First-principles data

Within r2SCAN+rVV10, the (010) surface of Zn3SbTe2 in Cmc21 is found to have a work function of 5.4 eV.